DFT results

| compound | symmetry | method | highest principal long-wave refractive index | energy of the single oscillator that stands for its dispersion [eV] |
|---|---|---|---|---|
| Bi2BeB2O7 | P-421m | r2SCAN+rVV10 with the gap of HSE06, with independent particles | 2.18 | 8.4 |